* rhombohedral Zn2HfSiO6 (R3): DFT-r2SCAN (remark: doubtful: it includes the strain energy of another functional's geometry) formation energy -2.54 eV/atom